DFT results

GFN1-xTB (tight binding) predicts that ordered Ga₀.₇₅Al₀.₂₅N [Cm, no. 8] ((010) biaxial strain, ε = -2%) has a volume of 12.5 Å³/atom.